First-principles data

| formula | space group | case | measured | functional | remark | result |
|---|---|---|---|---|---|---|
| rhenium(V) oxide (Re₂O₅) | I4/mmm, No. 139 | nonmagnetic calculation | Re2O5 (tetragonal): density = 7 g/cm³ | r2SCAN meta-GGA | - | density 6.37 g/cc; electronic density of states at the Fermi level N(E_F) 0.597 per eV per atom |
| K₂GeBr₂Cl₂ | Pbam, No. 55 | - | - | HSE06 hybrid DFT | - | calculated energy gap 3.42 eV |
| Na2(BF4)(BH4) | P3m1 | - | - | r2SCAN meta-GGA | without LO-TO splitting | highest Γ-point phonon frequency 2447 1/cm |
| Na₄Al₃Si₃O₁₂I | P4̄3n, No. 218 | - | - | HSE06 hybrid DFT | - | calculated smallest direct gap 5.47 eV; calculated band gap including spin-orbit coupling 5.18 eV |